Simulation summary

amorphous phase of In-Ga-Zn-O with 1:3:6 cation stoichiometry, Ga atom (bonded to 4 O; 3.52 Å from the defect) at an O vacancy holding two H (charge 0; as two H on metals; the missing O was bonded to 1 Ga and 3 Zn; nearest metals Zn at 2.0 Å, Zn at 2.1 Å, Ga at 2.6 Å, Zn at 2.8 Å and Zn at 3.3 Å) by r²SCAN (remark: not checked against measurements; a learned potential made the glass; with the core hole its sign may differ) => initial-state Ga 1s binding energy relative to the average for gallium in the defect-free film 0.26 eV, change in the atom's initial-state Ga 1s binding energy on introducing the defect 0.10 eV
Mn at the Σ5 (210)[001] symmetric tilt grain boundary of Rh (fcc), sitting substitutionally on Rh positions, solute excess counted as 6.19 solute atoms per nm² by GGA-PBEsol => moment on the Mn solute atom 3.73 μ_B